DFT results

With r²SCAN+rVV10, we obtain for the reaction O-H* + BCl3 + NH3 → O-BCl2* + NH3·HCl (first ligand exchange) on (101)-oriented alpha-cristobalite SiO2 with a silanol number of 4.9 OH/nm2 (all single silanols) (1.63 nm² supercell) a zero-point correction to the co-adsorption energy of both molecules before reaction of 0.14 eV.